Calculated properties

*AlHI → *AlH + *I on the Al/Ir-terminated IrAl(110) facet / rev-vdW-DF2 / imaginary frequency of the transition state (magnitude, rigid slab): 40 cm-1 / Q$_{ads}$^TS (Bader, net): 0.70 e
the reaction SiClI2* → SiI2* + Cl* on Si-terminated C49-TiSi2(021) (axes a < c < b) / rev-vdW-DF2 (remark: the surface itself rearranges) / imaginary frequency of the transition state (magnitude, rigid slab): 105 cm-1 / Q$_{ads}$^TS (Bader, net): -1.00 e / zero-point vibrational energy correction to the forward reaction barrier: -0.03 eV